First-principles data

| Compound | Case | Functional | Remark | Result |
|---|---|---|---|---|
| gas-phase formation of Ni(C2H5)Cl and Al(C2H5)2Cl from NiCl2 and Al(C2H5)3 via ligand exchange | - | PW6B95-D3(BJ)//ωB97X-D3(BJ) | not checked against measurements | relative enthalpy ΔH of the singlet TS in step 2 of 2 at 298 K (separated reactants as zero) -100.3 kJ/mol |
| gas-phase ligand exchange Ir(acac)(cod) + AlCl3 → Ir(cod)Cl + Al(acac)Cl2 | acac: acetylacetonate, cod: 1,5-cyclooctadiene | ωB97M-V//ωB97X-D3(BJ) | not checked against measurements; a lower saddle may exist | relative enthalpy ΔH of the singlet TS in step 2 of 2 at 298 K (separated reactants as zero) -136.6 kJ/mol |
| homogeneous gas-phase conversion of NbBr5 to Nb(N(CH3)2)Br4 by ligand exchange with Al(N(CH3)2)3 releasing Al(N(CH3)2)2Br | - | PBE0-D3(BJ)//ωB97X-D3(BJ) | not checked against measurements | relative enthalpy ΔH of the singlet TS in step 2 of 2 at 298 K (separated reactants as zero) -104.7 kJ/mol |
| the gas-phase reaction Ru(C2H5)Cp(CO)2 + Si(NH2)4 → Ru(C2H5)(NH2)(CO)2 + Si(NH2)3(cyclo[CHCHCHCHCH]) | second reactant: a molecular model of an amino group; surface modeled: silicon nitride | r2SCAN-D4//ωB97X-D3(BJ) | not checked against measurements; another of the model's groups binds in the highest saddle, which may lie too low | relative enthalpy ΔH of the singlet TS in step 2 of 2 at 298 K (separated reactants as zero) 134.5 kJ/mol |
| gas-phase ligand exchange Ir(CH2CHCHCH2)Cp + AlCl3 → Ir(CH2CHCHCH2)Cl + AlCpCl2 | - | PW6B95-D3(BJ)//ωB97X-D3(BJ) | not checked against measurements | relative enthalpy ΔH of the singlet TS in step 1 of 2 at 298 K (separated reactants as zero) 9.2 kJ/mol |
| the gas-phase ligand exchange Co(acac)2 + SiCl4 → Co(acac)Cl + SiCl3OC(CH3)(CHC(CH3)(O)) | acac: acetylacetonate | ωB97M-V//ωB97X-D3(BJ) | not checked against measurements | transition-state enthalpy (298 K, quartet, step 1 of 2) relative to infinitely separated reactants 24.2 kJ/mol |
| gas-phase reaction WF6 + Si(NH2)(OSiH3)3 → W(NH2)F5 + SiF(OSiH3)3 | second reactant: a molecular model of an amino group on oxide; surface modeled: silicon oxynitride | PBE0-D3(BJ)//ωB97X-D3(BJ) | not checked against measurements; DFT didn't confirm the whole path | relative enthalpy ΔH of the singlet TS in step 1 of 2 at 298 K (separated reactants as zero) 32.3 kJ/mol |
| the gas-phase ligand exchange ReF6 + AlH3 → ReHF5 + AlH2F | - | ωB97M-V//ωB97X-D3(BJ) | not checked against measurements; strong spin-orbit coupling is left out | enthalpy of TS 1 of 2 at 298 K relative to the separated reactants, doublet surface -4.7 kJ/mol |
| gas-phase reaction Ru(C2H5)Cp(CO)2 + Si(OH)(OSiH3)3 → Ru(C2H5)(OH)(CO)2 + Si(OSiH3)3(cyclo[CHCHCHCHCH]) | second reactant: a molecular model of a lone silanol; surface modeled: silica | ωB97M-V//ωB97X-D3(BJ) | not checked against measurements; another of the model's groups binds in the highest saddle, which may lie too low | relative enthalpy ΔH of the singlet TS in step 1 of 2 at 298 K (separated reactants as zero) 157.0 kJ/mol |
| Pt(CH3)2(cod) + Si2Cl6 → Pt(SiCl3)(CH3)(cod) + SiCl3CH3 in the gas phase (cod = 1,5-cyclooctadiene) | cod: 1,5-cyclooctadiene | PBE0-D3(BJ)//ωB97X-D3(BJ) | not checked against measurements; part of the path wasn't followed, so the barrier may be higher | relative enthalpy ΔH of the singlet TS in step 2 of 2 at 298 K (separated reactants as zero) -27.4 kJ/mol |
| ligand exchange Rh(acac)(COD) + SiCl4 → Rh(COD)Cl + SiCl3OC(CH3)(CHC(CH3)(O)) in the gas phase | acac: acetylacetonate, cod: 1,5-cyclooctadiene | r2SCAN-D4//ωB97X-D3(BJ) | not checked against measurements | relative enthalpy ΔH of the singlet TS in step 1 of 2 at 298 K (separated reactants as zero) 51.6 kJ/mol |
| the gas-phase ligand exchange Ir(acac)(cod) + Al(CH3)2Cl → Ir(cod)Cl + Al(acac)(CH3)2 | acac: acetylacetonate, cod: 1,5-cyclooctadiene | PBE0-D3(BJ)//ωB97X-D3(BJ) | not checked against measurements; one step's saddle wasn't found in DFT | relative enthalpy ΔH of the singlet TS in step 2 of 2 at 298 K (separated reactants as zero) -82.3 kJ/mol |
| gas-phase ligand exchange Co(EtCp)2 + AlH3 → CoH(EtCp) + AlH2(EtCp) | - | r2SCAN-D4//ωB97X-D3(BJ) | not checked against measurements | transition-state enthalpy (298 K, quartet, step 1 of 2) relative to infinitely separated reactants 21.5 kJ/mol |
| gas-phase ligand exchange Ni(dmap)2 + Si2H6 → NiH(dmap) + CH3N(CH3)CH2CH(CH3)OSiH2SiH3 | dmap: 1-dimethylamino-2-propoxide | PW6B95-D3(BJ)//ωB97X-D3(BJ) | not checked against measurements | enthalpy change from the isolated reactants to the transition state of step 2 of 2 on the S = 1 surface at 298 K -3.0 kJ/mol |
| gas-phase ligand-exchange reaction Rh(hfac)(CO)2 + AlCl3 → RhCl(CO)2 + Al(hfac)Cl2 | hfac: hexafluoroacetylacetonate | PBE0-D3(BJ)//ωB97X-D3(BJ) | not checked against measurements | relative enthalpy ΔH of the singlet TS in step 2 of 2 at 298 K (separated reactants as zero) -85.6 kJ/mol |
| the gas-phase oxidative addition Ir(EtCp)(CO) + SiH2Cl2 → IrH(SiHCl2)(EtCp)(CO) | - | ωB97M-V//ωB97X-D3(BJ) | this method missed its lab check on activation energies; part of the path wasn't followed, so the barrier may be higher; a lower saddle may exist; strong spin-orbit coupling is left out | relative enthalpy of the transition state at 298 K with respect to the separated reactants, triplet pathway -12.3 kJ/mol |
| gas-phase oxidative addition MoHCp(CO)2 + H2 → MoH3Cp(CO)2 | - | PBE0-D3(BJ)//ωB97X-D3(BJ) | the same calculation in ωB97M-V missed its lab check on activation energies | relative enthalpy ΔH of the singlet TS in step 2 of 2 at 298 K (separated reactants as zero) -119.5 kJ/mol |
| the gas-phase ligand exchange Rh(CH2CHCH2)3 + TiCl4 → Rh(CH2CHCH2)2Cl + Ti(CH2CHCH2)Cl3 | - | PBE0-D3(BJ)//ωB97X-D3(BJ) | not checked against measurements; part of the path wasn't followed, so the barrier may be higher; a lower saddle may exist | relative enthalpy ΔH of the singlet TS in step 1 of 2 at 298 K (separated reactants as zero) 54.2 kJ/mol |
| gas-phase reaction Mo(N(CH3)2)4 + Si(NH2)4 → Mo(N(CH3)2)3(NH2) + Si(NH2)3(N(CH3)2) | second reactant: a molecular model of an amino group; surface modeled: silicon nitride | PW6B95-D3(BJ)//ωB97X-D3(BJ) | not checked against measurements; DFT didn't confirm the whole path | relative enthalpy ΔH of the singlet TS in step 1 of 2 at 298 K (separated reactants as zero) 11.2 kJ/mol |
| reaction of Mo(CH2CHCH2)4 with HCl to form Mo(CH2CHCH2)3Cl and CH3CHCH2 in the gas phase | - | r2SCAN-D4//ωB97X-D3(BJ) | the same calculation in ωB97M-V missed its lab check on activation energies | relative enthalpy ΔH of the singlet TS in step 1 of 2 at 298 K (separated reactants as zero) 67.2 kJ/mol |
| the gas-phase ligand exchange MoOCl4 + In(CH3)3 → MoO(CH3)Cl3 + In(CH3)2Cl | - | ωB97M-V//ωB97X-D3(BJ) | not checked against measurements; part of the path wasn't followed, so the barrier may be higher | H(TS) − ΣH(isolated reactants) at 298 K for the singlet path -19.0 kJ/mol |
| formation of Cr(NH2O)(OH)Cl2 from CrO2Cl2 and NH3 via gas-phase addition | - | r2SCAN-D4//ωB97X-D3(BJ) | not checked against measurements; spin-contaminated; part of the path wasn't followed, so the barrier may be higher; one step's saddle wasn't found in DFT | relative enthalpy ΔH of the singlet TS in step 1 of 2 at 298 K (separated reactants as zero) 100.3 kJ/mol |
| gas-phase oxidative-addition pathway from RhCl(CO)2 + GeH4 to RhH(GeH3)Cl(CO)2 | - | ωB97M-V//ωB97X-D3(BJ) | this method missed its lab check on activation energies | relative enthalpy ΔH of the singlet TS in step 2 of 2 at 298 K (separated reactants as zero) -74.4 kJ/mol |
| gas-phase silylation Ni(CH2CHCH2)Cp + Si2Cl6 → Ni(SiCl3)Cp + SiCl3CH2CHCH2 | - | r2SCAN-D4//ωB97X-D3(BJ) | not checked against measurements; a far lower saddle may exist | relative enthalpy ΔH of the singlet TS in step 2 of 2 at 298 K (separated reactants as zero) 36.9 kJ/mol |
| the gas-phase oxidative addition TaHCp2 + N2H4 → TaH(NH2)2Cp2 | - | r2SCAN-D4//ωB97X-D3(BJ) | the same calculation in ωB97M-V missed its lab check on activation energies; strong spin-orbit coupling is left out | enthalpy change from the isolated reactants to the transition state of step 1 of 2 on the S = 1 surface at 298 K 74.4 kJ/mol |
| gas-phase ligand exchange MoO2(acac)2 + SiH3N(CH3)2 → MoO2(N(CH3)2)(acac) + SiH3OC(CH3)(CHC(CH3)(O)) | acac: acetylacetonate | r2SCAN-D4//ωB97X-D3(BJ) | not checked against measurements | relative enthalpy ΔH of the singlet TS in step 1 of 2 at 298 K (separated reactants as zero) 69.3 kJ/mol |
| gas-phase ligand exchange Rh(Me-amd)(CO)2 + AlCl3 → RhCl(CO)2 + Al(Me-amd)Cl2 | Me-amd: N,N'-dimethylacetamidinate | ωB97M-V//ωB97X-D3(BJ) | not checked against measurements | relative enthalpy ΔH of the singlet TS in step 1 of 2 at 298 K (separated reactants as zero) -152.5 kJ/mol |
| oxygen atom transfer between RuH2(PF3)3 and N2O to give RuH2(O)(PF3)3 and N2 in the gas phase | - | PW6B95-D3(BJ)//ωB97X-D3(BJ) | the same calculation in ωB97M-V missed its lab check on activation energies; a far lower saddle may exist | enthalpy change from the isolated reactants to the transition state of step 2 of 2 on the S = 1 surface at 298 K 147.4 kJ/mol |
| the gas-phase ligand exchange Cu(hfac)(cod) + AlH3 → CuH(cod) + AlH2(hfac) | cod: 1,5-cyclooctadiene, hfac: hexafluoroacetylacetonate | ωB97M-V//ωB97X-D3(BJ) | not checked against measurements | relative enthalpy ΔH of the singlet TS in step 2 of 2 at 298 K (separated reactants as zero) -125.0 kJ/mol |
| the gas-phase ligand exchange Ir(CH3)3F3 + Al(CH3)3 → Ir(CH3)4F2 + Al(CH3)2F | - | ωB97M-V//ωB97X-D3(BJ) | not checked against measurements; part of the path wasn't followed, so the barrier may be higher; strong spin-orbit coupling is left out | transition-state enthalpy at 298 K (relative to the separated reactants, doublet path) -75.8 kJ/mol |
| the gas-phase silylation Rh(Me-amd)(CO)2 + Si2H6 → Rh(SiH3)(CO)2 + SiH3N(C(CH3)(NCH3))(CH3) | Me-amd: N,N'-dimethylacetamidinate | r2SCAN-D4//ωB97X-D3(BJ) | not checked against measurements | relative enthalpy ΔH of the singlet TS in step 2 of 2 at 298 K (separated reactants as zero) -17.2 kJ/mol |
| the gas-phase reaction Hf(N(CH3)2)3Cp + Si(NH2)4 → Hf(N(CH3)2)2(NH2)Cp + Si(NH2)3(N(CH3)2) | second reactant: a molecular model of an amino group; surface modeled: silicon nitride | ωB97M-V//ωB97X-D3(BJ) | not checked against measurements; DFT didn't confirm the whole path | relative enthalpy ΔH of the singlet TS in step 1 of 2 at 298 K (separated reactants as zero) -12.3 kJ/mol |